We ran linear response in r²SCAN on SnRhZr (P-62c) and found that its electron-phonon mass enhancement parameter λ is 0.50. When Bi6PoTe2 (P-3m1) is calculated with r²SCAN+D4, the K0 is 36 GPa. When LuCuZnAsP (P3m1) is calculated with HSE06, the theoretical minimum direct band gap is 1.43 eV. We ran PBEsol, with the gap widened to HSE06's on MoWS4 (Pmma) (carriers: holes) and found that its high-frequency dielectric constant with the band gap corrected to the HSE06 value is 10.3 and its static dielectric constant with the band gap corrected to the HSE06 value is 10.4. When YNb3O6 (Cm) is calculated with HSE06, the theoretical minimum direct band gap is 1.53 eV and the theoretical SOC-corrected band gap is 1.06 eV. We ran r²SCAN's bands fitted to HSE06's (with spin-orbit coupling) on Tl2ZnSiTe4 (I-42m) (temperature: 600, bands: hse06, carriers: electrons, doping: 19) and found that its band gap used in the calculation (HSE06 with spin-orbit coupling) is 0.66 eV. We ran r²SCAN+rVV10 on CaPbSe2 (R-3m) and found that its magnetic moment is 0.0 Bohr magnetons per atom. When chalcopyrite BeCN2 (I-42d) (carriers: holes, per-atom: 0.05) is calculated with r²SCAN, the r2SCAN superconducting transition temperature at a doping of 0.05 holes per atom is 25.8 K, the r2SCAN-based critical temperature for superconductivity in anisotropic theory under p-type doping of 0.05 holes per atom is 28.8 K, the r2SCAN λep at a hole doping of 0.05 h⁺/atom is 0.63 and the logarithmic average phonon frequency ω_log at 0.05 holes per atom in r2SCAN is 86.1 meV. When CaTe (calcium telluride) (P63/mmc) is calculated with r²SCAN, of the electrons alone, at long wavelengths, the birefringence δ is 0.213 and the refractive index (RI) is 2.132. We ran derived from AMSET without the carriers' screening of phonons (r²SCAN's bands fitted to HSE06's, with spin-orbit coupling), and from the phonons' Boltzmann equation (r²SCAN+rVV10) on AgNa2Sb (Cmcm) (temperature: 300) and found that its ZT_max (n-type, T = 600 K, κph scaled from 300 K) is 0.88. We ran r²SCAN on Hg2ErLi (Fm-3m) and found that its r2SCAN resistivity of a square wire of width 8 nm at room temperature is 30.5 uOhm cm. We ran r²SCAN, from the optical spectrum on Sr3LaO4 (P4/nmm) and found that its plasma frequency ωp of the free electrons is 2.29 eV. When BiYCs3Sb (Pmmm) is calculated with r²SCAN, the formation energy per atom is -0.5 eV per atom. We ran r²SCAN on the (01-12) surface of CoZn3 (R3) and found that its surface energy per unit area is 1.4 J/m². When Sc2PdAg (Fm-3m) is calculated with PBEsol, the K0 is 108 GPa. We ran r²SCAN, intrinsic part, bands filled at 300 K on W3LuC (P4/mmm) and found that its SHC for spin along the spin-current direction (r2SCAN) is 430 ħ/e S/cm and its σSH (r2SCAN) is -667 ħ/e S/cm. We ran r²SCAN+rVV10 on WS4 (Ibam) and found that its volume per atom is 21 Å³ per atom. When La2NiO4 (P42/ncm) (temperature: 300) is calculated with Boltzmann equation in PET-OMat, on a structure that the potential relaxed and DFT didn't, the average phonon thermal conductivity at room temperature from Boltzmann transport with an ML potential is 2.06 W m-1 K-1, the lattice contribution to the thermal conductivity at room temperature, maximum over all directions (Boltzmann transport, machine-learnt potential) is 2.10 W m-1 K-1, the smallest principal value of the MLIP-based BTE lattice thermal conductivity tensor at room temperature is 2.04 W m-1 K-1, the κL anisotropy (max/min) at room temperature from the phonon BTE with an ML potential is 1.03, the average isotopically pure lattice thermal conductivity at room temperature (BTE, machine-learning potential) is 2.06 W m-1 K-1 and the avg. phonon linewidth/frequency (300 K, BTE, ML potential) is 6.46 %. When Cd3Cs2Te4 (Pnma) (temperature: 100) is calculated with r²SCAN+rVV10, the c-axis phonon thermal conductivity κph at T = 100 K (Boltzmann transport equation, r²SCAN meta-GGA) is 0.91 W m-1 K-1. When Zn17Na2 (R-3m) is calculated with r²SCAN, the formation energy per atom is -0.1 eV per atom. When ZnCdAs4 (F222) is calculated with HSE06, the magnetic moment is 0.0 Bohr magnetons per atom. When Ti4N3 (Pm-3m) is calculated with r²SCAN, the magnetic moment is 0.2 Bohr magnetons per atom. When Zn2Al2SnAs4Se (I-4m2) (temperature: 300) is calculated with Boltzmann equation in PET-MAD, on a structure that the potential relaxed and DFT didn't, the proportion of lattice thermal conductivity due to interband phonon tunnelling at room temperature (Boltzmann transport, machine-learned interatomic potential) is 0.64 %, the proportion of heat-carrying phonon scattering due to 4-phonon interactions at room temperature (Peierls-Boltzmann equation, machine-learning force field) is 13.1 %, the phonon mean-free-path at a normalised accumulated thermal conductivity of 0.5 at room temperature (Peierls–Boltzmann equation, ML interatomic potential) is 147.1 nm, the lattice thermal conductivity κa at room temperature (Boltzmann transport, ML potential) is 17.79 W m-1 K-1, the BTE-calculated LTC along the b axis at room temperature using a machine-learning force field (MLFF) is 17.79 W m-1 K-1 and the phonon thermal conductivity along the c axis at room temperature from the BTE with an ML potential is 10.42 W m-1 K-1. When WZrLi2N4 (Pc) is calculated with r²SCAN, the K0 is 99 GPa. We ran time-dependent r²SCAN on IrReMo6 (Pm-3) and found that its main peak position of the TDDFT energy-loss function is 25.7 eV. When the Ga2InMg(221) surface (P4/mmm) is calculated with r²SCAN, the electron work function is 3.9 eV. We ran r²SCAN+rVV10 on Bi3LiS5 (C2/m) and found that its minimum optical phonon frequency at q = 0 is 19 cm-1, its ω_max(Γ) with LO–TO splitting is 378 cm-1, its static birefringence is 9.75 and its lowest IR-active phonon frequency is 19 cm-1. We ran r²SCAN+U with the gap of HSE06, with independent particles on Cu2YO4 (I41/a) and found that its k_film(365 nm) is 0.77 and its film RI at 365 nm is 2.91. We ran r²SCAN on PtNiFe4 (P3m1) and found that its formation energy per atom is -0.1 eV per atom. We ran r²SCAN on Bi2Mo3 (I4/mmm) and found that its magnetic moment is 0.0 Bohr magnetons per atom. When Al2Ca3Sb4 (Pnnm) (temperature: 900, bands: hse06, carriers: holes, doping: 19) is calculated with phonons at Γ and the response to a field (r²SCAN), the ε_static as supplied to AMSET is 18.1 and the effective polar optical phonon energy ħω_po is 22 meV. When ScH3 (Fm-3m) is calculated with r²SCAN, the theoretical density is 2.98 g/cm3, the energy above the lowest-energy combination of other phases is 114 meV/atom, the energy of cohesion is 3.25 eV per atom and the total DOS at the Fermi energy is 0.19 per eV per atom.